First-principles data

[DFT (LDA)] Hf3Ru4Zn [R-3m]: average DOS within approximately ±0.2 eV of the Fermi level = 0.486 states/eV per atom
[DFT-PBEsol] Zr2CoNi [Amm2], -3% [001] uniaxial strain: cell volume per atom = 15.8 Å^3/atom